NiAgCu12Ge2 in Imm2 (-1.2% biaxial strain in the (001) plane) was studied in DFT-PBEsol, where its density of states within about 0.4 eV of the Fermi level equals 0.337 states/eV per atom, its energy relative to the unstrained cell equals 2.855 meV/atom and its mean in-plane stress, positive in tension equals -2.943 GPa.
Within r²SCAN+D3(BJ), Mg3LuTi2N3O3 in C2/m is found to have a computed band gap of 0.00 eV.
Within evGW@r²SCAN, CsCl3 in R-3m is found to have a computed band gap of 7.14 eV.
Ir1 Pt4 in Immm was studied in DFT-PBEsol, where its formation energy equals 0.04 eV per atom.